Computed values

Task: estimate the r2SCAN+D3(BJ) result for WSSe (space group No. 62) (remark: doubtful).
Answer: effective mass of electrons 0.53 m0

Q: What does HSE06 hybrid DFT give for Hg2Ge2P3As (space group C2)?
A: The effective mass of electrons is 0.04 m0.

Task: estimate the DFT (PBEsol) result for Cu4MoW3O14 (space group P1) (remark: doubtful).
Answer: effective mass of electrons 2.81 m0

Q: What does EV93 give for VY2AsO8 (space group No. 119)?
A: The effective mass of electrons is 2.25 m0.

Q: What does rev-vdW-DF2 give for SbPS3 (space group No. 31)?
A: The effective mass of electrons is 0.68 m0.

Task: estimate the HISS result for Pt2K2RbCsTe4 (space group No. 5) (remark: doubtful).
Answer: effective mass of electrons 0.44 m0

Task: estimate the r2SCAN meta-GGA result for Zn2SiO4 (space group R-3).
Answer: effective mass of electrons 0.38 m0

Q: What does HSE06+D3 give for a sheet of ZnPS3 (space group P-1) (1 layer) (remark: doubtful)?
A: The effective mass of electrons is 0.58 m0.

Q: What does rev-vdW-DF2 give for Cu2TeCl6 (space group R-3)?
A: The effective mass of electrons is 0.78 m0.

Task: estimate the DFT (PBEsol) result for LaAuO3 (space group P21/m) (remark: doubtful).
Answer: effective mass of electrons 1.90 m0

Task: estimate the DFT (PBEsol) result for GaNa3I4 (space group No. 139).
Answer: effective mass of electrons 0.28 m0

Task: estimate the DFT-LDA result for In2TeS (space group No. 160).
Answer: effective mass of electrons 0.16 m0

Task: estimate the HSE03 result for Bi3SbGa2Te9 (space group No. 8) (remark: doubtful).
Answer: effective mass of electrons 0.52 m0

Task: estimate the PBEsol+D3(BJ) result for Li4SiGeS6 (space group No. 8).
Answer: effective mass of electrons 0.44 m0

Q: What does r2SCAN+D3(BJ) give for Ga4TeSeS2 (space group No. 8) (remark: doubtful)?
A: The effective mass of electrons is 0.21 m0.

Task: estimate the HISS result for GaInSb2 (space group No. 26).
Answer: effective mass of electrons 0.04 m0
In the lab, Ga0.5In0.5Sb (alloy, F-43m) shows an electron mass of 0.05 m_e (polycrystal, 4.3e+18 carriers per cm³, 300 K, n-type, infrared reflectivity).

Task: estimate the mTASK result for GaIn2Bi2SbSe9 (space group No. 8).
Answer: effective mass of electrons 0.31 m0

Task: estimate the GAM result for Al4ScN5 (space group No. 71).
Answer: effective mass of electrons 0.49 m0

Q: What does DFT (PBEsol) give for Cs6P2Se5S (space group No. 8)?
A: The effective mass of electrons is 0.57 m0.

Task: estimate the rev-vdW-DF2 result for a sheet of SnGeS3 (space group P21/c) (2 layers).
Answer: effective mass of electrons 2.03 m0

Q: What does HSE06 hybrid DFT give for a sheet of GeAs2Te4 (space group R-3m) (2 layers)?
A: The effective mass of electrons is 0.06 m0.

Q: What does r2SCAN meta-GGA give for AgYS2 (space group No. 113)?
A: The effective mass of electrons is 0.48 m0.

Q: What does rev-vdW-DF2 give for a sheet of TiSn3S8 (space group P2/m) (2 layers)?
A: The effective mass of electrons is 0.46 m0.

Task: estimate the r2SCAN+rVV10 result for GaCo2Nb2Sb (space group No. 122) (remark: doubtful).
Answer: effective mass of electrons 0.30 m0